Crystal & Symmetry & System & Theory & Remark & Result \\
\hline
ZrSiC$_{2}$ & R3m & neutral silicon monovacancy, cell size N$_{atoms}$ = 28 & PBE & doubtful: the moment doesn't fit the electron count, so bands are partly filled on this k-mesh & total magnetic moment per cell 2.389 μB; maximum atom-resolved spin moment 0.146 μB \\
ordered Ga$_{0.625}$Al$_{0.375}$N & P3m1 & neutral gallium monovacancy (site 5 of 5), cell size N$_{atoms}$ = 48 & r2SCAN+rVV10 & - & total magnetic moment per cell 3 μB; maximum atom-resolved spin moment 0.578 μB \\
WMoSe$_{2}$Te$_{2}$ & P$\bar{6}$m2 & neutral tungsten monovacancy, cell size N$_{atoms}$ = 24 & rev-vdW-DF2 & doubtful: the moment doesn't fit the electron count, so bands are partly filled on this k-mesh & total magnetic moment per cell 1.009 μB; maximum atom-resolved spin moment 0.182 μB \\
ScInGa$_{2}$O$_{6}$ & R3 & zinc atom occupying a gallium lattice site (site 2 of 2), dopant: Zn, 12.5% & PBEsol & - & total magnetic moment per cell 1 μB; maximum atom-resolved spin moment 0.113 μB \\
FeAs$_{2}$ (iron diarsenide) & Pnnm & cobalt atom occupying an iron lattice site, 1 out of 8 & AM05+U & - & total magnetic moment per cell 9.082 μB; maximum atom-resolved spin moment 1.941 μB \\
In$_{2}$GaSbAs$_{2}$ & P3m1 & neutral indium-on-arsenic antisite (site 3 of 4), cell size N$_{atoms}$ = 48 & BLYP & doubtful: the moment doesn't fit the electron count, so bands are partly filled on this k-mesh & total magnetic moment per cell 1.063 μB; maximum atom-resolved spin moment 0.108 μB \\
La$_{2}$SSe$_{2}$ & P$\bar{6}$m2 & neutral selenium monovacancy, cell size N$_{atoms}$ = 35 & PBE & - & total magnetic moment per cell 2 μB; maximum atom-resolved spin moment 0.111 μB \\
YVO4 & I41/amd & Cd substituting for Y, 25% Cd & BLYP+U & doubtful & total magnetic moment per cell 0.000 μB; maximum atom-resolved spin moment 0.001 μB \\
MgC$_{2}$ (magnesium acetylide) & I4/mmm & phosphorus atom occupying a carbon lattice site, 1 out of 16 & LDA & doubtful & total magnetic moment per cell 0.250 μB; maximum atom-resolved spin moment 0.018 μB \\
α-cristobalite-like carbon dioxide & P4$_{1}$2$_{1}$2 & neutral carbon monovacancy, cell size N$_{atoms}$ = 24 & PBE & - & total magnetic moment per cell 4 μB; maximum atom-resolved spin moment 0.480 μB \\
ordered In$_{0.5}$Ga$_{0.5}$Se & - & cadmium atom occupying an indium lattice site in a sheet, 1 out of 9 & r²SCAN & doubtful & total magnetic moment per cell 1 μB \\
Hf$_{2}$ZrTiO$_{8}$ & Pm & neutral lithium interstitial, cell size N$_{atoms}$ = 24 & PBE+U & doubtful & total magnetic moment per cell 1 μB; maximum atom-resolved spin moment 0.477 μB \\
ordered Mg$_{0.75}$Zn$_{0.25}$O & R$\bar{3}$m & fluorine atom occupying an oxygen lattice site (next to 3 Mg and 3 Zn), 1 out of 16 & PBEsol & doubtful & total magnetic moment per cell 0.114 μB; maximum atom-resolved spin moment 0.007 μB \\
ordered GaAs$_{0.75}$P$_{0.25}$ & P$\bar{4}$3m & neutral phosphorus monovacancy, cell size N$_{atoms}$ = 32 & PBEsol & doubtful & total magnetic moment per cell 0.320 μB; maximum atom-resolved spin moment 0.023 μB \\
H4FeMnO4 & P2/m & Al substituting for Mn, 1 in 4 & LDA & not the ground state & total magnetic moment per cell 30.07 μB; maximum atom-resolved spin moment 4.513 μB \\
GaP & R-3m & neutral Ga-on-P antisite, under +0.75% of biaxial strain in the (0001) plane, 28-atom cell & PBE & - & total magnetic moment per cell 0.000 μB; maximum atom-resolved spin moment 0.000 μB \\
MnO & R-3m & N substituting for O, under +4.5% of biaxial strain in the (0001) plane, 1 in 16 & r2SCAN+rVV10 & doubtful & total magnetic moment per cell 0.025 μB; maximum atom-resolved spin moment 4.194 μB \\
Zn$_{2}$GeSiN$_{4}$ & Pc & neutral nitrogen monovacancy (site 2 of 4), cell size N$_{atoms}$ = 32 & PBEsol+D3(BJ) & - & total magnetic moment per cell 1 μB; maximum atom-resolved spin moment 0.069 μB \\
MgO (magnesium oxide) & - & bismuth atom occupying a magnesium lattice site, dopant: Bi, 6.25% & PBEsol & doubtful: the moment doesn't fit the electron count, so bands are partly filled on this k-mesh & total magnetic moment per cell 0.593 μB; maximum atom-resolved spin moment 0.130 μB \\
MnCl2 & Ccce & In substituting for Mn, 1 in 8 & PBE+D3(BJ) & - & total magnetic moment per cell 4.001 μB; maximum atom-resolved spin moment 4.283 μB \\
SnSi$_{5}$C$_{6}$ & P3m1 & phosphorus atom occupying a carbon lattice site (site 6 of 6), dopant: P, 5.56% & WC & doubtful & total magnetic moment per cell 0.250 μB; maximum atom-resolved spin moment 0.031 μB \\
rhombohedral BiAlO$_{3}$ & - & mercury atom occupying an aluminum lattice site, 1 out of 8 & PBEsol & - & total magnetic moment per cell 0.999 μB; maximum atom-resolved spin moment 0.163 μB \\
BiSbSeTe$_{2}$ & - & neutral antimony monovacancy in a sheet, cell size N$_{atoms}$ = 35 & PBE & doubtful & total magnetic moment per cell 0.925 μB \\
rutile manganese(II) fluoride & - & neutral hydrogen interstitial, cell size N$_{atoms}$ = 24 & AM05 & doubtful: the cell's symmetry or starting geometry may have kept it from a lower structure & total magnetic moment per cell 0.162 μB \\
In2Ga2GeO8 & P1 & Hg substituting for Ga (6-fold site), 1 in 4 & PBEsol & - & total magnetic moment per cell 0.999 μB; maximum atom-resolved spin moment 0.215 μB \\
CrCl$_{3}$ (chromium(III) chloride) & - & titanium atom occupying a chromium lattice site in a sheet, 1 out of 8 & PBE & - & total magnetic moment per cell 22 μB; maximum atom-resolved spin moment 2.761 μB \\
InAlS$_{3}$ & P6$_{3}$/mmc & tin atom occupying an indium lattice site, dopant: Sn, 12.5% & r²SCAN & doubtful: the moment doesn't fit the electron count, so bands are partly filled on this k-mesh & total magnetic moment per cell 0.556 μB; maximum atom-resolved spin moment 0.127 μB \\
InAl3N4 & P3m1 & neutral In vacancy, 32-atom cell & SCAN & - & total magnetic moment per cell 3 μB; maximum atom-resolved spin moment 0.581 μB \\
WMoS$_{2}$Se$_{2}$ & P$\bar{6}$m2 & iron atom occupying a molybdenum lattice site, dopant: Fe, 11.1% & r2SCAN+D3(BJ) & - & total magnetic moment per cell 2.012 μB; maximum atom-resolved spin moment 1.865 μB \\
21R-silicon carbide & - & aluminum atom occupying a silicon lattice site (site 5 of 7), dopant: Al, 4.76% & PBE & doubtful & total magnetic moment per cell 0.196 μB; maximum atom-resolved spin moment 0.039 μB \\
GaAl4P3As2 & Cm & neutral As interstitial, 30-atom cell & LDA & doubtful & total magnetic moment per cell 0.000 μB; maximum atom-resolved spin moment 0.000 μB \\
spinel Zn2SnO4 & Fd-3m & neutral Zn vacancy, 28-atom cell & r²SCAN & - & total magnetic moment per cell 2 μB; maximum atom-resolved spin moment 0.163 μB \\